First-principles data

formula & symmetry & case & method & remark & highest phonon wavenumber at q = 0 (without LO–TO splitting) [1/cm] \\
\hline
Pd3In & Pm-3m & -1% uniaxial strain along [001] & PET-OMAD-S (machine-learned potential) & without LO-TO splitting & 203 \\